Computed values

At the r²SCAN+rVV10//rev-vdW-DF2 level, dissociation of adsorbed Mo(C6H6) into Mo* and C6H6* on Mo(111) (remark: this method puts whole depositions too far uphill) shows a reaction energy (each species adsorbed separately) of 0.46 eV.

According to optB88-vdW//rev-vdW-DF2, the reaction CH3C(O)CHC(CH2)O* + O* → CH2C(O)CHC(CH2)O* + OH* on the Ru(10-15) surface (remark: not checked against measurements) has a reaction energy (each species adsorbed separately) of -0.23 eV.